Calculated properties

an O vacancy near the interface of amorphous HfO2 on amorphous In3GaZn2O8 (1.7 Å into the amorphous In3GaZn2O8 from interface 1, at a site bonded to 1 Ga + 2 In + 1 Zn) was studied in HSE06 (remark: one site in one model; a metastable level; the glass itself may hold the carrier; this method missed its lab check; includes rebonding), where its vertical level above valence band of amorphous In3GaZn2O8 (charge +1 to 0) equals 2.58 eV, its relaxation energy after the vertical transition (charge +1 to 0) equals 1.15 eV, its vertical level above valence band of amorphous In3GaZn2O8 (charge 0 to +1) equals 0.09 eV, its relaxation energy after the vertical transition (charge 0 to +1) equals 1.34 eV and its mass-weighted displacement ΔQ between the charge states (+1/0) equals 8.0 amu^½ Å.

oxygen vacancy (V_O) close to the interface between amorphous Al2O3 and amorphous In3GaZn2O8 (d = 4.2 Å from interface 1 into a-Al2O3, local coordination 3 × Al) was studied in HSE06 (remark: one site in one model; one charge is only metastable; not converged with the cell's size; a lower structure may be missing; this method missed its lab check; includes rebonding), where its vertical level above valence band of amorphous In3GaZn2O8 (charge +1 to +2) equals 1.78 eV, its relaxation energy after the vertical transition (charge +1 to +2) equals 2.21 eV and its mass-weighted displacement ΔQ between the charge states (+2/+1) equals 12.8 amu^½ Å.